Calculated properties

We ran DFT (r2SCAN) on Y4Pd12P (space group Im-3m) and found that its unscreened plasma frequency is 2.97 eV, its root mean square (RMS) electron velocity on the Fermi surface is 5.49 ×10⁵ m/s and its ρλ is 32.4 ×10⁻¹⁶ Ω m².
When Sc3AgC (space group Pm-3m) is calculated with DFT (r2SCAN), the unscreened plasma frequency is 2.83 eV, the root mean square (RMS) electron velocity on the Fermi surface is 3.13 ×10⁵ m/s, the ρλ is 20.8 ×10⁻¹⁶ Ω m² and the current spin polarization is -58 %.
When Y3RhIr2 (space group P4/mmm) is calculated with DFT (r2SCAN), the unscreened plasma frequency is 3.90 eV, the root mean square (RMS) electron velocity on the Fermi surface is 6.35 ×10⁵ m/s, the ρλ is 23.5 ×10⁻¹⁶ Ω m², the smallest principal plasma frequency is 3.84 eV, the Drude plasma energy (maximum over directions) is 3.93 eV and the ρλ along the most favorable axis is 22.8 ×10⁻¹⁶ Ω m².
We ran r2SCAN+rVV10 on Mg3InBi (space group P-1) and found that its unscreened plasma frequency is 4.97 eV, its root mean square (RMS) electron velocity on the Fermi surface is 7.78 ×10⁵ m/s, its ρλ is 16.6 ×10⁻¹⁶ Ω m², its smallest principal plasma frequency is 4.22 eV, its Drude plasma energy (maximum over directions) is 5.55 eV and its ρλ along the most favorable axis is 14.0 ×10⁻¹⁶ Ω m².
We ran DFT (r2SCAN) on Yb3Ag2Al7 (space group R-3m) and found that its unscreened plasma frequency is 3.60 eV, its root mean square (RMS) electron velocity on the Fermi surface is 3.99 ×10⁵ m/s, its ρλ is 16.2 ×10⁻¹⁶ Ω m², its smallest principal plasma frequency is 2.61 eV, its Drude plasma energy (maximum over directions) is 4.00 eV and its ρλ along the most favorable axis is 13.2 ×10⁻¹⁶ Ω m².
When Y4ZnIn3 (space group P4/mmm) is calculated with DFT (r2SCAN), the unscreened plasma frequency is 3.11 eV, the root mean square (RMS) electron velocity on the Fermi surface is 4.52 ×10⁵ m/s, the ρλ is 27.8 ×10⁻¹⁶ Ω m², the smallest principal plasma frequency is 2.56 eV, the Drude plasma energy (maximum over directions) is 3.35 eV and the ρλ along the most favorable axis is 25.5 ×10⁻¹⁶ Ω m².
When Na4Np3TaN8 (space group R-3m) is calculated with DFT (r2SCAN), the unscreened plasma frequency is 1.24 eV, the root mean square (RMS) electron velocity on the Fermi surface is 2.56 ×10⁵ m/s, the ρλ is 88.3 ×10⁻¹⁶ Ω m², the smallest principal plasma frequency is 0.19 eV, the Drude plasma energy (maximum over directions) is 1.52 eV and the ρλ along the most favorable axis is 59.5 ×10⁻¹⁶ Ω m².
When Na3RhO4 (space group P2/c) is calculated with DFT (r2SCAN), the unscreened plasma frequency is 1.01 eV, the root mean square (RMS) electron velocity on the Fermi surface is 1.50 ×10⁵ m/s, the ρλ is 80.7 ×10⁻¹⁶ Ω m², the smallest principal plasma frequency is 0.04 eV, the Drude plasma energy (maximum over directions) is 1.66 eV and the ρλ along the most favorable axis is 30.6 ×10⁻¹⁶ Ω m².
We ran DFT (r2SCAN) on Rh2HfGe (space group I4/mmm) and found that its unscreened plasma frequency is 2.78 eV, its root mean square (RMS) electron velocity on the Fermi surface is 4.91 ×10⁵ m/s, its ρλ is 38.5 ×10⁻¹⁶ Ω m², its smallest principal plasma frequency is 1.78 eV, its Drude plasma energy (maximum over directions) is 4.10 eV and its ρλ along the most favorable axis is 19.6 ×10⁻¹⁶ Ω m².
We ran DFT (r2SCAN) on Y5GeSe4 (space group Immm) and found that its unscreened plasma frequency is 4.36 eV, its root mean square (RMS) electron velocity on the Fermi surface is 6.96 ×10⁵ m/s, its ρλ is 18.7 ×10⁻¹⁶ Ω m², its smallest principal plasma frequency is 3.86 eV, its Drude plasma energy (maximum over directions) is 5.12 eV and its ρλ along the most favorable axis is 14.5 ×10⁻¹⁶ Ω m².
When Hf2TcIr (space group Fm-3m) is calculated with DFT (r2SCAN), the unscreened plasma frequency is 3.36 eV, the root mean square (RMS) electron velocity on the Fermi surface is 6.85 ×10⁵ m/s and the ρλ is 31.9 ×10⁻¹⁶ Ω m².
When Ca2Cu5Au5 (space group Pmmm) is calculated with DFT (r2SCAN), the unscreened plasma frequency is 5.85 eV, the root mean square (RMS) electron velocity on the Fermi surface is 8.37 ×10⁵ m/s, the ρλ is 12.7 ×10⁻¹⁶ Ω m², the smallest principal plasma frequency is 4.80 eV, the Drude plasma energy (maximum over directions) is 7.42 eV and the ρλ along the most favorable axis is 8.69 ×10⁻¹⁶ Ω m².
We ran DFT (r2SCAN) on CaRh2Sn4 (space group Pnma) and found that its unscreened plasma frequency is 3.61 eV, its root mean square (RMS) electron velocity on the Fermi surface is 6.07 ×10⁵ m/s, its ρλ is 24.2 ×10⁻¹⁶ Ω m², its smallest principal plasma frequency is 2.14 eV, its Drude plasma energy (maximum over directions) is 5.43 eV and its ρλ along the most favorable axis is 11.2 ×10⁻¹⁶ Ω m².
We ran DFT (r2SCAN) on Fe6BC (space group Pmc21) and found that its unscreened plasma frequency is 2.72 eV, its root mean square (RMS) electron velocity on the Fermi surface is 2.23 ×10⁵ m/s, its ρλ is 18.9 ×10⁻¹⁶ Ω m², its smallest principal plasma frequency is 2.46 eV, its Drude plasma energy (maximum over directions) is 2.93 eV and its ρλ along the most favorable axis is 18.3 ×10⁻¹⁶ Ω m².
When NiCu6Au5 (space group Cmmm) is calculated with DFT (r2SCAN), the unscreened plasma frequency is 6.59 eV, the root mean square (RMS) electron velocity on the Fermi surface is 9.38 ×10⁵ m/s, the ρλ is 11.1 ×10⁻¹⁶ Ω m², the smallest principal plasma frequency is 6.28 eV, the Drude plasma energy (maximum over directions) is 7.07 eV and the ρλ along the most favorable axis is 10.0 ×10⁻¹⁶ Ω m².
When Ba3Pd7Pt2 (space group R-3m) is calculated with DFT (r2SCAN), the unscreened plasma frequency is 1.77 eV, the root mean square (RMS) electron velocity on the Fermi surface is 1.87 ×10⁵ m/s, the ρλ is 39.2 ×10⁻¹⁶ Ω m², the smallest principal plasma frequency is 1.64 eV, the Drude plasma energy (maximum over directions) is 2.00 eV and the ρλ along the most favorable axis is 24.5 ×10⁻¹⁶ Ω m².